Simulation summary

triclinic In$_{4}$Ba$_{9}$ (space group P-1), neutral missing indium atom (VIn), simulation box of 26 atoms by r2SCAN meta-GGA → density of states within about 0.4 eV of the Fermi level 1.060 states/eV per atom
orthorhombic Au$_{2}$SrGe$_{2}$ (space group Cmme), arsenic dopant on a germanium site (AsGe) (4-fold site), 1 of 12 replaced by r2SCAN+SOC → density of states within about 0.4 eV of the Fermi level 0.373 states/eV per atom
cubic W$_{2}$TaTi (space group F-43m) by DFT (PBEsol) → density of states within about 0.4 eV of the Fermi level 1.081 states/eV per atom
B19 PdTi, hafnium dopant on a titanium site (HfTi), 1 of 16 replaced by r2SCAN+SOC → density of states within about 0.4 eV of the Fermi level 1.045 states/eV per atom
tetragonal perovskite RuSrO$_{3}$ (space group I4/mcm), cadmium dopant on a ruthenium site (CdRu), 1 of 8 replaced by DFT (PBEsol) (remark: doubtful) → density of states within about 0.4 eV of the Fermi level 0.508 states/eV per atom, spin polarisation near the Fermi level -4.49 %, net spin moment of the cell 8.958 μB, largest spin moment on one atom 1.274 μB
orthorhombic In$_{2}$ScS$_{4}$ (space group Imma) by r2SCAN+D3(BJ)-ATM → density of states within about 0.4 eV of the Fermi level 0.400 states/eV per atom
orthorhombic SnZnAgZr (space group Pmmm), cadmium dopant on a tin site (CdSn), 1 of 8 replaced by DFT-LDA → density of states within about 0.4 eV of the Fermi level 0.415 states/eV per atom
rhombohedral As$_{3}$Se$_{2}$ (space group R-3m), neutral missing selenium atom (VSe), simulation box of 35 atoms by r2SCAN+D3(BJ)-ATM → density of states within about 0.4 eV of the Fermi level 0.339 states/eV per atom
tetragonal PtIrTiMg (space group I-4m2), nickel dopant on a platinum site (NiPt), 1 of 8 replaced by DFT (PBEsol) (remark: doubtful: the average over energy may be far from the value at the Fermi level itself, and can even change the other way) → density of states within about 0.4 eV of the Fermi level 0.401 states/eV per atom
monoclinic NbHf$_{4}$C$_{2}$N$_{3}$ (space group C2/m), neutral missing nitrogen atom (VN) (next to 4 Hf and 2 Nb), simulation box of 30 atoms by r2SCAN meta-GGA → density of states within about 0.4 eV of the Fermi level 0.294 states/eV per atom
monoclinic Ca$_{5}$Sr$_{2}$Ba$_{5}$ (space group C2/m), lanthanum dopant on a strontium site (LaSr), 1 of 6 replaced by EV93 → density of states within about 0.4 eV of the Fermi level 1.514 states/eV per atom
rhombohedral Y$_{2}$AsSb (space group R-3m), hafnium dopant on an yttrium site (HfY), 1 of 14 replaced by DFT (PBEsol) → density of states within about 0.4 eV of the Fermi level 0.190 states/eV per atom
triclinic Sn$_{4}$Si$_{4}$C$_{5}$Ge$_{3}$ (space group P1) by v2-sregTM (remark: doubtful) → density of states within about 0.4 eV of the Fermi level 0.104 states/eV per atom
La2Cr2C3 (space group C2/m) by DFT (PBEsol) → density of states within about 0.4 eV of the Fermi level 0.682 states/eV per atom
inverse perovskite TlCa$_{3}$N, neutral calcium-on-thallium antisite (CaTl), simulation box of 40 atoms by HSE06 hybrid DFT (remark: doubtful) → density of states within about 0.4 eV of the Fermi level 0.466 states/eV per atom
ThFe2Ge2 (space group I4/mmm), Si substituting for Ge, 1 in 10 by DFT (PBEsol) → density of states within about 0.4 eV of the Fermi level 0.783 states/eV per atom